DFT results

Q: What does HSE06 without dispersion (on r2SCAN+U+rVV10's structures) give for orthorhombic MnMoTeO6 (P2_12_12, No. 18) (scheme: MBD-FI, parts: layers)?
A: The exfoliation energy in HSE06 without a dispersion term is 2.6 meV/Å².